Calculated properties

At the rev-vdW-DF2 level, one Ir-for-Si substitution 0.5 Å deep in tetragonal MoSi$_{2}$(112) with Si termination (remark: metastable, as a structure with a displaced host atom lies lower) shows a height of Ir above the clean surface's top atoms of -0.15 Å, a displacement of Ir from the lattice site of 0.33 Å, a distance from Ir to the nearest Si of 2.34 Å, a distance from Ir to the nearest Mo of 2.75 Å, a Bader charge of Ir of -1.20 e and a largest displacement of a host atom of 0.54 Å.
According to rev-vdW-DF2, one Ir atom replacing one Si atom 4.1 Å under the Si-terminated (10-12) face of NbSi$_{2}$ has a height of Ir above the clean surface's top atoms of -3.96 Å, a displacement of Ir from the lattice site of 0.17 Å, a distance from Ir to the nearest Si of 2.49 Å, a distance from Ir to the nearest Nb of 2.64 Å, a Bader charge of Ir of -1.23 e and a largest displacement of a host atom of 0.23 Å.